| Formula | System | Method | Nearest-neighbour Au–F distance, charge state +3 [angstrom] | off-centre displacement of the Au atom at charge +3 [angstrom] | Nearest-neighbour Au–F distance, charge state +2 [angstrom] | off-centre displacement of the Au atom at charge +2 [angstrom] | Nearest-neighbour Au–F distance, charge state +1 [angstrom] | off-centre displacement of the Au atom at charge +1 [angstrom] |
|---|---|---|---|---|---|---|---|---|
| fluorite calcium difluoride | Au-on-Ca substitution | hybrid DFT (HSE06) | 1.90 | 0.00 | 1.94 | 0.01 | 1.95 | 0.00 |